Simulation summary

the gas-phase reaction Hf(OMe)3(OEt) → Hf(OMe)2(OEt) + OMe; PBE0-D3(BJ); Hf-O bond length to the leaving ligand in the reactant 1.916 Å; total Wiberg-Mayer bond index to the leaving ligand 0.96; relaxed force constant of the breaking bond 406 N/m; Σq_Bader over the atoms of the leaving ligand, reactant state -0.67 e; D_e (frozen fragment geometries) 504 kJ/mol
BaSnO3 with the perovskite structure, pseudomorphic (110) layer, equibiaxial strain 0%, crystal symmetry C2/m, pseudocubic axis convention a ≤ b; DFT-LDA (remark: the same calculation in PBEsol on the r2SCAN+rVV10 structure missed its lab check; its symmetry isn't settled); electronic contribution to the permittivity along a 4.78; b-axis optical permittivity 4.78; optical dielectric constant along the c axis 4.78
N at the Σ11 (113)[1-10] STGB in fcc Ir, interstitial, 1.17 solute atoms/nm²; PBEsol + Landauer transport (remark: the same calculation in r2SCAN missed its lab check on pure metals' clean boundaries; may not be converged); solute-induced increase in specific grain boundary resistance 0.037 fΩ m²; RA product 0.316 fΩ m²; 1 − T̄ (T̄ = mean electron transmission probability) 39.3 %; G/A (Landauer) 1.245 ×10¹⁵ S/m²
Ta (Im-3m), off-center Ar on Ta's site; LAK + defect scattering theory; dilute-limit defect resistivity per at.% 8.94 μΩ cm per at.%
ZrO2 (Pca2₁) doped with Ti at 6.25% of the cation sublattice, (111) growth plane, -1% biaxial strain, disorder represented by a single quasi-random Zr30Ti2O64 supercell; r²SCAN+rVV10 (remark: not checked against measurements); lattice parameter a 5.239 Å; cell parameter b 5.019 Å; lattice constant c 5.048 Å
palladium silicide (Pd2Si) (P-62m), Pd-rich by 0.2 at.%; RPBE + dilute-defect thermodynamics (remark: the same calculation in r2SCAN missed its lab check on diffusion in compounds; a lower path may exist; may depend on the cell's size; the crystal distorts easily, so it may depend on the cell); effective activation energy for divacancy-mediated diffusion in the basal plane at 300 °C (formation + migration) 2.28 eV
pair of neutral K and Os atoms in vacuum, lowest-lying state found, central collision (b = 0), energy in the centre-of-mass frame; scalar-relativistic LDA (remark: not checked against measurements; lacks spin-orbit coupling, which matters here); r_min at 1 eV 1.854 Å; r_min at 3 eV 1.726 Å; r_min at 10 eV 1.538 Å; r_min at 30 eV 1.326 Å; r_min at 100 eV 1.066 Å
amorphous HfO2 with 6.7 OH per nm², reaction O-H* + HfI4 → O-HfI3* + HI at a full inhibitor layer of ethanol (bound by EtOH + OH* → C2H5O* + H2O; 5.9 per nm²), 1.19 nm² cell; r²SCAN+rVV10 (remark: an unconfirmed saddle; one patch of a glass that a learned potential made); H–I distance between the reacting atoms in the transition state 1.71 Å; Hf–O distance between the reacting atoms in the transition state 2.09 Å; O–H distance between the reacting atoms in the transition state 1.69 Å; Hf–I distance between the reacting atoms in the transition state 4.05 Å
MoO2_ads → MoO_ads + O_ads on silicon-terminated tetragonal MoSi2(112); harmonic transition-state theory on RPBE//rev-vdW-DF2 (remark: a much lower path may exist); log10 of the forward rate coefficient in s⁻¹ at 200 °C -2.0; log10 of the forward rate coefficient in s⁻¹ at 300 °C 0.6; log10 of the forward rate coefficient in s⁻¹ at 400 °C 2.4; log₁₀(k_−1/s⁻¹), reverse step, per site with θ = 1 for each reacting adsorbate, T = 300 °C 4.5
pair of neutral N and Nb atoms in vacuum, lowest unrestricted SCF solution located; scalar-relativistic r²SCAN (remark: spin-contaminated, so the true ground state's may differ); number of unpaired electrons (n_α − n_β) at r = 0.8 Å 0.00; number of unpaired electrons (n_α − n_β) at r = 0.9 Å 0.00; number of unpaired electrons (n_α − n_β) at r = 1 Å 0.00
*CH3CH + *O → *CH3C + *OH on Rh(211); harmonic transition-state theory on RPBE//rev-vdW-DF2; log10 k_fwd (s⁻¹ per site, unit coverages) at 200 °C -1.4; log10 k_fwd (s⁻¹ per site, unit coverages) at 300 °C 1.1; log10 k_fwd (s⁻¹ per site, unit coverages) at 400 °C 2.9; log₁₀(k_−1/s⁻¹), reverse step, per site with θ = 1 for each reacting adsorbate, T = 300 °C -4.1
gaseous Sb(OH)2; ωB97M-V//PBE0-D3(BJ); spin multiplicity of the ground state 2
halite-type AlN with dysprosium replacing 8.33% of the host cations, fully relaxed, single Al44Dy4N48 SQS; r²SCAN+rVV10; volume/cation 17.70 Å^3
wurtzite AlN with Zn on 18.8% of the cation sites and compensating vacancies on 6.25% of the N sites, stress-free, one quasi-random Al39Zn9N45 cell, uniform polarization reversal through the layered hexagonal structure; DFT-LDA (remark: the same calculation in r2SCAN+rVV10 missed its lab check; real films switch at far lower fields); homogeneous-switching coercive field from the path's steepest slope, forward 25.6 MV/cm; intrinsic E_c from the steepest slope of the path (backward) 23.5 MV/cm
Ni2LuGe2 (I4/mmm), J ∥ [010] on (101), single crystal, Fuchs-Sondheimer-type diffuse surfaces with p = 0; r²SCAN + a Boltzmann size-effect model (remark: not checked against measurements; its bulk resistivity comes from a calculation that missed its lab check); line resistivity at 295 K (5 nm CD, aspect ratio 1) 59.4 μΩ·cm; line resistivity at 295 K (10 nm CD, aspect ratio 1) 44.9 μΩ·cm; line resistivity at 295 K (20 nm CD, aspect ratio 1) 37.4 μΩ·cm
TaSi2 (P6222), Ni migration by the vacancy mechanism, on Si's site, paired with a vacancy of Si; PBEsol on r²SCAN geometries (remark: not checked against measurements; activation energies built on it missed their lab check); migration barrier E_m (∥ [001]) 1.09 eV; E_m (3D), upper bound 1.15 eV; highest saddle-point energy for solute jumps, relative to the most stable solute–vacancy pair 1.09 eV